Calculated properties

Crystal & Symmetry & System & Theory & Remark & Result \\
\hline
O$_4$SbY & P-1, No. 2 & wavelength: 193, thickness: 1000, diameter: 30, bias: 2, gap: HSE06, bands: semilocal & a photodiode's simulation (drift-diffusion, with HSE06's gap and AMSET on r2SCAN's bands) & - & photodiode f$_{3dB}$ 10.06 GHz; quantum efficiency η at λ = 193 nm 100 %; bandwidth-efficiency product (BEP) 10.06 GHz; photocurrent density at saturation 1508.2 A/cm² \\
Na$_3$O$_{18}$Sb$_3$Te$_2$W & P321, No. 150 & wavelength: 248, thickness: 2000, diameter: 80, bias: 5, gap: HSE06, bands: semilocal & a photodiode's simulation (drift-diffusion, with HSE06's gap and AMSET on r2SCAN's bands) & - & photodiode f$_{3dB}$ 1.45 GHz; quantum efficiency η at λ = 248 nm 100 %; bandwidth-efficiency product (BEP) 1.45 GHz; photocurrent density at saturation 143.2 A/cm² \\
InAl4Bi2Sb3 & I-4m2 & - & a photodiode's simulation (drift-diffusion, with HSE06's gap and carriers and r2SCAN's spectrum) & - & photodiode f$_{3dB}$ 57.23 GHz; bandwidth-efficiency product (BEP) 57.06 GHz; photocurrent density at saturation 14259.0 A/cm²; quantum efficiency η at λ = 940 nm 100 % \\
chalcopyrite As$_2$GeZn & - & wavelength: 850, thickness: 800, diameter: 10, bias: 2.8, gap: HSE06, bands: hse06 & a photodiode's simulation (drift-diffusion, with HSE06's gap and carriers and r2SCAN+rVV10's spectrum) & - & photodiode f$_{3dB}$ 92.90 GHz; quantum efficiency η at λ = 850 nm 88 %; bandwidth-efficiency product (BEP) 81.57 GHz; photocurrent density at saturation 38398.3 A/cm² \\
AlInMgSb$_4$Sn & I-4, No. 82 & wavelength: 850, thickness: 1000, diameter: 20, bias: 1, gap: HSE06, bands: hse06 & a photodiode's simulation (drift-diffusion, with HSE06's gap and carriers and r2SCAN's spectrum) & - & photodiode f$_{3dB}$ 41.91 GHz; quantum efficiency η at λ = 850 nm 98 %; bandwidth-efficiency product (BEP) 41.00 GHz; photocurrent density at saturation 4006.0 A/cm² \\
MgN$_2$Sn & P-4m2, No. 115 & wavelength: 470, thickness: 500, diameter: 20, bias: 1.2, gap: HSE06, bands: semilocal, hole mobility: 51 & a photodiode's simulation (drift-diffusion from r2SCAN and HSE06, with an input set by hand) & with an input set by hand & photodiode f$_{3dB}$ 40.69 GHz; quantum efficiency η at λ = 470 nm 98 %; bandwidth-efficiency product (BEP) 39.76 GHz; photocurrent density at saturation 8861.3 A/cm² \\
CdZn2Ge3As2P4 & I-42d & wavelength: 670, thickness: 2000, diameter: 20, bias: 3, gap: HSE06, bands: semilocal & a photodiode's simulation (drift-diffusion, with HSE06's gap and AMSET on r2SCAN's bands) & - & photodiode f$_{3dB}$ 36.84 GHz; quantum efficiency η at λ = 670 nm 99 %; bandwidth-efficiency product (BEP) 36.57 GHz; photocurrent density at saturation 5208.3 A/cm² \\
S$_3$Sb$_4$Se$_3$ & P2$_1$/m, No. 11 & - & a photodiode's simulation (drift-diffusion, with HSE06's gap and AMSET on r2SCAN's bands) & - & photodiode f$_{3dB}$ 6.87 GHz; bandwidth-efficiency product (BEP) 6.87 GHz; photocurrent density at saturation 3644.0 A/cm²; quantum efficiency η at λ = 405 nm 100 % \\
Ga$_3$LaO$_6$ & C2/c, No. 15 & wavelength: 213, thickness: 1200, diameter: 40, bias: 3, gap: HSE06, bands: semilocal, electron mobility: 122 & a photodiode's simulation (drift-diffusion from r2SCAN and HSE06, with an input set by hand) & with an input set by hand & photodiode f$_{3dB}$ 13.54 GHz; quantum efficiency η at λ = 213 nm 100 %; bandwidth-efficiency product (BEP) 13.54 GHz; photocurrent density at saturation 2168.2 A/cm² \\
IrS$_2$SbZn & Pca2$_1$, No. 29 & wavelength: 430, thickness: 500, diameter: 20, bias: 1.2, gap: HSE06, bands: semilocal & a photodiode's simulation (drift-diffusion, with HSE06's gap and AMSET on r2SCAN's bands) & - & photodiode f$_{3dB}$ 23.35 GHz; quantum efficiency η at λ = 430 nm 100 %; bandwidth-efficiency product (BEP) 23.34 GHz; photocurrent density at saturation 4633.8 A/cm² \\
chalcopyrite InLiTe$_2$ & - & wavelength: 470, thickness: 400, diameter: 20, bias: 0.8, gap: HSE06, bands: semilocal & a photodiode's simulation (drift-diffusion, with HSE06's gap and AMSET on r2SCAN's bands) & - & photodiode f$_{3dB}$ 32.59 GHz; quantum efficiency η at λ = 470 nm 99 %; bandwidth-efficiency product (BEP) 32.33 GHz; photocurrent density at saturation 5254.8 A/cm² \\
Ag3AuSe2 & I4132 & - & a photodiode's simulation (drift-diffusion, with HSE06's gap and AMSET on r2SCAN's bands) & - & photodiode f$_{3dB}$ 6.03 GHz; bandwidth-efficiency product (BEP) 6.03 GHz; photocurrent density at saturation 663.4 A/cm²; quantum efficiency η at λ = 780 nm 100 % \\
GeS$_2$Sn & P2$_1$/m, No. 11 & wavelength: 670, thickness: 2500, diameter: 30, bias: 5, gap: HSE06, bands: semilocal & a photodiode's simulation (drift-diffusion, with HSE06's gap and AMSET on r2SCAN's bands) & - & photodiode f$_{3dB}$ 3.75 GHz; quantum efficiency η at λ = 670 nm 100 %; bandwidth-efficiency product (BEP) 3.75 GHz; photocurrent density at saturation 564.3 A/cm² \\
CaPb$_4$Te$_5$ & I4/mmm, No. 139 & wavelength: 850, thickness: 600, diameter: 5, bias: 1.2, gap: HSE06, bands: hse06 & a photodiode's simulation (drift-diffusion, with HSE06's gap and carriers and r2SCAN+rVV10's spectrum) & - & photodiode f$_{3dB}$ 47.29 GHz; quantum efficiency η at λ = 850 nm 100 %; bandwidth-efficiency product (BEP) 47.29 GHz; photocurrent density at saturation 32501.2 A/cm² \\
Ba6Mg12Bi11Sb & P31m & wavelength: 980, thickness: 1000, diameter: 20, bias: 1, gap: HSE06, bands: hse06 & a photodiode's simulation (drift-diffusion, with HSE06's gap and carriers and r2SCAN's spectrum) & - & photodiode f$_{3dB}$ 9.03 GHz; quantum efficiency η at λ = 980 nm 96 %; bandwidth-efficiency product (BEP) 8.69 GHz; photocurrent density at saturation 712.0 A/cm² \\
HfO$_8$Te$_2$ & P2$_1$, No. 4 & wavelength: 266, thickness: 1200, diameter: 40, bias: 3, gap: HSE06, bands: semilocal & a photodiode's simulation (drift-diffusion, with HSE06's gap and AMSET on r2SCAN's bands) & - & photodiode f$_{3dB}$ 7.82 GHz; quantum efficiency η at λ = 266 nm 100 %; bandwidth-efficiency product (BEP) 7.82 GHz; photocurrent density at saturation 987.7 A/cm² \\